AlMnAg2S4 (space group I-4) by r2SCAN → B_0 66 GPa
RhPdSe4 (space group P2/m) by r2SCAN+rVV10 → B_0 68 GPa
BiZnPt (space group F-43m) by r2SCAN → B_0 105 GPa
Ru2BaAsP (space group I4mm) by r2SCAN → B_0 91 GPa
La12ScSn3 (space group P4/mmm) by r2SCAN → B_0 38 GPa
AuBa5P (space group P2_1/m) by r2SCAN+rVV10 → B_0 13 GPa
Ir2CoY2 (space group Immm) by r2SCAN → B_0 137 GPa
LaNiPdGa (space group R3m) by r2SCAN → B_0 91 GPa
Zn4Pd2Ir (space group I4/mmm) by r2SCAN → B_0 153 GPa
Sc3ZrCo4 (space group P4/mmm) by r2SCAN → B_0 111 GPa
In2La2Ca (space group P4/mbm) by r2SCAN → B_0 44 GPa
SrZnF4 (space group P21/c) by r2SCAN → B_0 81 GPa
Mg13Sc3 (space group Amm2) by r2SCAN → B_0 44 GPa
PtLa3Se2 (space group Immm) by r2SCAN+rVV10 → B_0 71 GPa
Fe2(NH3)10OCl4·8NH3 (space group P-1) by r2SCAN+U+rVV10 → B_0 15 GPa
SrFe2In9 (space group P6/mmm) by r2SCAN → B_0 49 GPa